DFT results

| Formula | Space group | Case | Method | Voronoi spin population of the atom [electrons] |
|---|---|---|---|---|
| monoclinic hafnia | P21/c, No. 14 | complex of titanium replacing hafnium and fluorine replacing oxygen (TiHf–FO), charge 0, spin 1/2, on the O site with 3 Hf at a mean 2.08 Å, about C1 symmetry, nucleus: Hf with 7 O at 2.04 to 2.25 Å, 3.32 Å from the atom with the most spin | PBEsol on HSE06 geometries | 0.001 |